Computed values

PBEsol on r2SCAN geometries gives vacancy-mediated migration of molybdenum in Ta (Im3̄m) (occupying the Ta lattice site, associated with a missing Ta atom) (remark: not checked against measurements) an E_m (3D) of 1.34 eV, a peak energy of the highest impurity–vacancy exchange step, measured from the most strongly bound impurity–vacancy pair of 1.34 eV and an E_b(solute–vacancy), with E_b > 0 for attraction of 0.11 eV.
r2SCAN gives Sc-doped monoclinic HfO₂ (P21/c) with Sc on 6.25% of cation sites and charge-compensating vacancies on 1.56% of O sites (epitaxially strained to the (001) plane of the polar phase at -1% biaxial strain, in its own lowest-energy orientation, single Hf₃₀Sc₂O₆₃ SQS) (remark: not checked against measurements) a mean static k value at fixed strain of 17.0, a strain-clamped static relative permittivity normal to the film, longest cell axis out of plane and unique twofold axis in plane of 14.8, a mean optical dielectric constant of 4.54, a lowest eigenvalue of the clamped static dielectric tensor of 14.4, an ε_2^S (static, ε_1^S ≤ ε_2^S ≤ ε_3^S, principal values) of 18.1 and a largest principal static dielectric constant at fixed strain of 18.5.
r2SCAN+rVV10 predicts that the reaction MoOCl4 → MoOCl3* + Cl* at a full inhibitor layer of aniline (bound by aniline → C6H6N* + ½ H2; 4.5 per nm²) on bare (100) face of TiN (1.78 nm² supercell) (remark: an unconfirmed saddle) has a Bader partial charge on the reacting Ti atom in the transition-state structure of 1.91 e, a Bader partial charge on the reacting Mo atom in the transition-state structure of 2.11 e and a Bader partial charge on the reacting Cl atom in the transition-state structure of -0.69 e.
PBE0-D3(BJ) predicts that the gas-phase reaction AlMe3(NHMe2) → AlMe3 + HNMe2 has a d(Al-N) to the leaving ligand in the reactant of 2.073 angstrom, a summed Wiberg-Mayer bond order to the departing ligand of 0.39, a relaxed stretching force constant of the bond being broken of 103 N/m, a Bader fragment charge of the leaving ligand before dissociation of 0.02 e and a vertical bond dissociation energy, electronic energy only of 148 kJ/mol.